{"formula": "Li3FeO4", "sg": "P2/c", "xc": "r2SCANh", "largest atomic moment [μB]": 2.39, "magnetisation [T]": 0.00, "lead of parallel spins over the best other order [meV per magnetic atom]": -24}
{"formula": "Ni4Sb", "sg": "I4/m", "xc": "r2SCAN meta-GGA", "density [g/cm³]": 9.78, "cohesive energy [eV/atom]": 4.28, "states at Fermi level [per eV per atom]": 0.79}
{"formula": "ZrIrPtH7", "sg": "C2/m", "xc": "r2SCAN meta-GGA", "density [g/cm³]": 8.07, "energy above competing phases [meV/atom]": 90, "cohesive energy [eV/atom]": 3.72, "states at Fermi level [per eV per atom]": 0.09}
{"formula": "GeSb2O6", "sg": "P312", "xc": "PBEsol, harmonic", "lowest optical phonon at Γ (negative if imaginary) by PBEsol [cm⁻¹]": 73, "highest phonon at Γ without the LO shift by PBEsol [cm⁻¹]": 647, "lowest phonon among the waves that double the cell (negative if imaginary) by PBEsol [cm⁻¹]": -41, "most imaginary phonon (negative, or 0 if there is none) by PBEsol [cm⁻¹]": -41, "top of the phonon spectrum by PBEsol [cm⁻¹]": 671}
{"formula": "SrMoO3", "sg": "Pm-3m", "xc": "DFT (PBEsol)", "net magnetic moment [μB/atom]": 0.00}
{"formula": "CoS", "sg": "P42/mmc", "xc": "r2SCAN meta-GGA", "net magnetic moment [μB/atom]": 0.00}
{"formula": "Sr2NbN3", "sg": "C2/c", "xc": "r2SCAN meta-GGA", "formation energy [eV/atom]": -1.29}
{"formula": "wurtzite MnO", "sg": "P63mc", "case": "start: r²SCAN", "observed": "MnO (manganosite, Fm-3m): band gap 3.6 eV", "xc": "G0W0@r2SCAN", "band gap by G0W0 from r2SCAN [eV]": 1.58, "least direct gap within one spin by G0W0 from r2SCAN [eV]": 1.63, "splitting of the conduction edge between the spins by G0W0 from r2SCAN [eV]": 0.00, "splitting of the valence edge between the spins by G0W0 from r2SCAN [eV]": 0.00}
{"formula": "half-Heusler LiMgBi", "xc": "r2SCAN+rVV10", "formation energy [eV/atom]": -0.53}
{"formula": "La3Bi5O8Te4", "sg": "Cm", "xc": "r2SCAN+D4", "volume [Å³/atom]": 20.8}
{"formula": "CoMnPN3", "sg": "Cc", "xc": "r2SCAN+rVV10", "formation energy [eV/atom]": -0.52}
{"formula": "La2MnO2Cl4", "sg": "P-4m2", "xc": "r2SCAN+rVV10", "net magnetic moment [μB/atom]": 0.00}
{"formula": "Sc2O", "sg": "R-3m", "xc": "r2SCAN meta-GGA", "density [g/cm³]": 3.77, "cohesive energy [eV/atom]": 5.68, "states at Fermi level [per eV per atom]": 0.793}
{"formula": "Lu3PS3", "sg": "Pm-3m", "xc": "PBEsol, quasi-harmonic to first order", "mean linear thermal expansion at 300 K by PBEsol [10⁻⁶/K]": 9.4, "mean linear thermal expansion from 300 to 1000 K by PBEsol [10⁻⁶/K]": 9.9, "mean Grüneisen parameter at 300 K by PBEsol": 1.36, "thermal pressure coefficient at 300 K by PBEsol [MPa/K]": 2.40}
{"formula": "CdPd2F6", "sg": "I41/amd", "xc": "r2SCAN meta-GGA", "formation energy [eV/atom]": -1.70}
{"formula": "MgZnO2", "sg": "I41/amd", "xc": "r2SCAN meta-GGA", "net magnetic moment [μB/atom]": 0.00}
{"formula": "CoSnO3", "sg": "R-3", "xc": "r2SCAN+U", "net magnetic moment [μB/atom]": 0.00}
{"formula": "ScIr2Si2", "sg": "P4/nmm", "xc": "r2SCAN meta-GGA", "bulk modulus [GPa]": 203}
{"formula": "CsHg2AlF6", "sg": "Imma", "xc": "r2SCAN meta-GGA", "formation energy [eV/atom]": -2.70}
{"formula": "chalcopyrite MgSiAs2", "xc": "r2SCAN meta-GGA", "density [g/cm³]": 3.59, "energy above competing phases [meV/atom]": -21, "cohesive energy [eV/atom]": 3.45}
{"formula": "NaAgC2", "sg": "P4/mmm", "xc": "r2SCAN+rVV10", "formation energy [eV/atom]": 0.41}
{"formula": "ScBO3", "sg": "R32", "xc": "r2SCAN meta-GGA", "calculated least direct gap [eV]": 4.11}
{"formula": "IrVO4", "sg": "I41md", "xc": "HSE06 hybrid DFT", "calculated least direct gap [eV]": 0.91}
{"formula": "RbKBr", "sg": "P3m1", "xc": "r2SCAN+rVV10", "depth of a free layer's highest filled level below the vacuum's [eV]": 2.82, "step in the vacuum level across a free layer [eV]": 0.09, "calculated excess of a free layer's band gap over the crystal's [eV]": 0.00, "net moment of a free layer [μB per nm²]": 0, "exfoliation energy [meV/Å²]": 26.1}
{"formula": "Ba3MoB2O9", "sg": "P1", "xc": "DFT (PBE)", "formation energy [eV/atom]": -2.63}
{"formula": "Ca2HgAs2", "sg": "Cmc21", "xc": "HSE06 hybrid DFT", "formation energy [eV/atom]": -0.96}
{"formula": "Li7Ir", "sg": "Fm-3m", "xc": "r2SCAN meta-GGA", "density [g/cm³]": 3.36, "energy above competing phases [meV/atom]": 115, "cohesive energy [eV/atom]": 2.25, "states at Fermi level [per eV per atom]": 0.36}
{"formula": "Pb2TiVO6", "sg": "Pmm2", "xc": "r2SCAN+U", "largest atomic moment [μB]": 0.71, "magnetisation [T]": 0.00, "lead of parallel spins over the best other order [meV per magnetic atom]": -14}
{"formula": "FeTaCl8", "sg": "Cmcm", "xc": "r2SCAN+U+rVV10", "density [g/cm³]": 3.22, "energy above competing phases [meV/atom]": 41}
{"formula": "MnThF6", "sg": "Fm-3m", "xc": "r2SCAN+U", "formation energy [eV/atom]": -3.80}
{"formula": "FeBe5", "sg": "F-43m", "case": "NSP calculation", "observed": "FeBe5 (phase not stated): density 3.289 g/cm³ (X-ray density)", "xc": "r2SCAN meta-GGA", "density [g/cm³]": 3.46, "cohesive energy [eV/atom]": 3.92, "states at Fermi level [per eV per atom]": 0.89}
{"formula": "LiMgMoF6", "sg": "Cm", "xc": "r2SCAN+U", "formation energy [eV/atom]": -3.14}